[r²SCAN] ThHf2N2 (space group R-3m): heat of formation = -1.4 eV atom⁻¹